Simulation summary

Cu substituting for Mo at the coincidence interface of tetragonal MoSi2(110) with O-terminated α-quartz SiO2(0001), Mo-site substitutional solute 1.3 Å off the interface plane, 1 solute per 1.59 nm², 9:7 surface-cell ratio, 19° in-plane rotation, SiO2 under 4.4% and 4% strain
functional: DFT-r2SCAN
remark: not checked against measurements; an idealized interface, with no sites tried inside the SiO2; the partner has distorted
segregation energy E_seg (zero: solute substituting in bulk MoSi2, negative: bound): -3.21 eV

Cl replacing Si at the coincidence heterointerface of the tetragonal polymorph of MoSi2, (110) face, and the Ta-terminated (0001) face of WC-prototype TaN, on the highest-compression Si site, 1 solute per 0.71 nm², 4:9 surface-cell ratio, 0.1° in-plane rotation, TaN under 2.8% and 2.5% strain
functional: DFT-r2SCAN
remark: not checked against measurements; an idealized interface, with no sites tried inside the TaN
segregation energy E_seg (zero: solute substituting in bulk MoSi2, negative: bound): -0.06 eV

Ru_Mo substitution at the coincidence-site-lattice interface between tetragonal MoSi2(110) and β-Si3N4(0001), on the highest-compression Mo site, 1 solute per 0.53 nm², 3:1 surface-cell ratio, 29.9° in-plane rotation, Si3N4 under 3.1% and 2.8% strain
functional: DFT-r2SCAN
remark: not checked against measurements; an idealized interface, with no sites tried inside the Si3N4
segregation energy E_seg (zero: solute substituting in bulk MoSi2, negative: bound): -2.40 eV